Computed values

Q: What does r2SCAN meta-GGA give for V_S⁰ in PdPt3S4 in Fmmm (24-atom cell, from the pure elements)?
A: The defect formation energy is 3.64 eV.

Task: estimate the DFT (PBEsol) result for HgPbSTe in R3m.
Answer: cell volume per atom 31.1 Å^3/atom

Q: What does DFT (PBEsol) give for Ni3Sn-type Ti3In?
A: The cell volume per atom is 17.4 Å^3/atom.

Task: estimate the DFT (PBE) result for GeC3 in P-4m2.
Answer: arithmetic mean of the Voigt and Reuss shear moduli 222.5 GPa, E_Hill 516.9 GPa, ν (Hill average) 0.162, polycrystalline P-wave velocity 10.34 km/s, transverse wave speed cT in a polycrystalline solid 6.571 km/s and Debye characteristic temperature from elastic data 1044 K

Task: estimate the DFT (PBEsol) result for the (11-20) face of GaAlNAs in P3m1 (3.6 Å film).
Answer: VBM depth below vacuum 5.52 eV

Q: What does MACE-MPA-0 (machine-learned potential) give for V_O⁰ in hafnium oxysulfide in P2_13 (24-atom cell, from the pure elements)?
A: The defect formation energy is 5.88 eV.

Task: estimate the r2SCAN meta-GGA result for SnSi2Ge3 in Imm2.
Answer: cell volume per atom 23.5 Å^3/atom

Q: What does DFT (PBEsol) give for V_Si⁰ in ordered TiSi0.5Ge0.5 in Pmmm (32-atom cell)?
A: The average outward movement of the atoms coordinating the defect site is -0.020 Å and the maximum displacement of a host atom from its unrelaxed position is 0.100 Å.

Task: estimate the DFT (PBE) result for Cu3Au-type Ag3Au.
Answer: B0 97 GPa

Q: What does r2SCAN meta-GGA give for the (101) face of Cu2TlS2 in I4/mmm (7.1 Å film)?
A: The WF is 5.42 eV.

Task: estimate the PBEsol+D3 result for the (010) face of orthorhombic barium chloride in Pnma (4.7 Å film).
Answer: VBM depth below vacuum 8.01 eV

Task: estimate the HSE06+D3(BJ) result for a freestanding sheet of 4H-tin disulfide (1 layer).
Answer: VBM depth below vacuum 7.36 eV
Experimentally, SnS2 (P-3m1) has an ionisation energy of 6.54 eV.

Task: estimate the r²SCAN+rVV10 result for r-boron nitride in R3m.
Answer: a-axis lattice constant 2.500 Å and c 9.759 Å
Measurements on it find a = 2.504, c = 10.01 Å (r-BN).

Task: estimate the DFT (PBEsol) result for the (110) surface of Mo2CoNi in Pmmm (8.6 Å film) (remark: doubtful: it includes the strain energy of another functional's geometry).
Answer: γ_surf 2.80 J/m^2

Q: What does r2SCAN meta-GGA give for the (110) surface of WMoN in I41md (6.0 Å film)?
A: The DOS within ~0.2 eV of EF is 0.740 states/eV per atom.

Q: What does DFT-LDA give for CaCo2As2 in I4/mmm (remark: doubtful: it includes the strain energy of another functional's geometry)?
A: The ΔEf is -0.71 eV/atom.